{"compound": "SrAu2SiS3Se", "space_group": "P1", "method": "TASK", "harmonic mean of the directional hole effective masses [m_0]": 0.496}
{"compound": "ordered Pb2HgSeTe0.5S1.5", "space_group": "C2, No. 5", "method": "WC", "harmonic mean of the directional hole effective masses [m_0]": 0.634}